At the HSEsol level, trirutile Fe$_2$TeO$_6$ shows a theoretical bandgap of 2.2 eV. At the PBEsol level, Nb2Co3Al3 (P4mm) (+1.5% uniaxial strain along [110]) shows a theoretical bandgap of 0.0 eV. According to HSE06, Ga$_2$Si$_2$S$_5$O (No. 8) has a mass density of 3.400 g/cm³, an average nearest-neighbour interatomic distance of 2.042 angstrom, a lattice constant a of 5.755 angstrom, a b of 10.19 angstrom, a c of 6.219 angstrom and a β (conventional cell) of 94.98 °. According to PET-OMat-S (machine-learned potential), Pb2Sn2MgTe5 (R3m) has an atomic volume of 33 Å³ per atom. According to TASK, CsHfI$_3$ (No. 194) has an electronic density of states near the Fermi level (within about 0.2 eV) of 0.502 states/eV per atom. According to HSE06, SrCaSe4 (P4/nbm) has a formation energy from the elements of -1.5 eV atom⁻¹. According to r²SCAN, Sc$_4$Fe (No. 87) (under uniaxial strain of +3% in the [001] direction, other dimensions fixed) has an electronic density of states near the Fermi level (within about 0.2 eV) of 0.934 states/eV per atom, a strain energy E$_s$ of 8.454 meV atom⁻¹ and a stress along the uniaxial loading direction (positive for tension) of 4.181 GPa. At the rev-vdW-DF2 level, PtSSe (No. 156) (+1% [11$\bar{2}$0] uniaxial strain) shows an electronic density of states near the Fermi level (within about 0.4 eV) of 0.264 states/eV per atom, a strain energy E$_s$ of 0.810 meV atom⁻¹ and a stress along the uniaxial loading direction (positive for tension) of 1.303 GPa.